[r2SCAN] Co0.56B0.24Zr0.11Hf0.09 metallic glass (remark: a learned potential made the glass): density = 8.872 g/cm³, mean bond length = 2.519 Å, formation energy = -0.183 eV/atom
[r2SCAN+rVV10] amorphous Hf56Si27Al17 oxynitride with 6% N (remark: a learned potential made the glass): density = 6.670 g/cm³, Young's modulus = 133 GPa, mean coordination of the cations = 5.40, mean bond length = 1.971 Å, formation energy = -3.28 eV/atom